Computed values

Compound, Symmetry, System, Theory, Result
AlBa3Sb3, "Cmce, orthorhombic", -, r2SCAN, electronic permittivity by r2SCAN 9.30
CoYSi2(110) surface, "Cmcm, orthorhombic", NM calculation, r2SCAN, work function 3.26 eV
Zn2SeS, "P-4m2, tetragonal", -, r2SCAN+D4, net magnetic moment 0.00 μB per atom
wurtz-stannite MgCu2SiS4(010) surface, -, -, the study of adsorption in HSE06+D4 (starting from r2SCAN's structures), adsorption energy of H by HSE06+D4 1.53 eV
BiRu2O6, P-31m, (0001) surface, r2SCAN, surface energy 0.66 J/m²
ZrHf2O(110) surface, "Cc, monoclinic", -, r2SCAN+rVV10, surface energy 2.34 J/m²
TaAlCa2O6(111) surface, "P2_1/c, monoclinic", -, r2SCAN, surface energy 1.60 J/m²
MgPb2O3, "Pnma, orthorhombic", -, DD-r2SCANH with spin-orbit coupling, calculated band gap 3.10 eV
Ni7CaO12(321) surface, "Im-3, cubic", -, r2SCAN, surface energy 1.50 J/m²
Ir2La4Te, "R-3m, rhombohedral", -, r2SCAN+D4, volume 31.5 Å³ per atom
Mn2Ag3LiO6, "C2/m, monoclinic", -, r2SCAN+U, net magnetic moment 0.00 μB per atom
Al2Zn5S8, "I-4m2, tetragonal", -, HSE06, calculated least direct gap 3.55 eV
FeCuO3, "P-1, triclinic", -, r2SCAN+U+rVV10, bulk modulus 99 GPa
Mg2BaO3(010) surface, "Immm, orthorhombic", -, r2SCAN, surface energy 1.02 J/m²
RhLa2Si, "Amm2, orthorhombic", -, r2SCAN+rVV10, volume 24.7 Å³ per atom
CoBa2F6, "Cmce, orthorhombic", -, r2SCAN, bulk modulus 70 GPa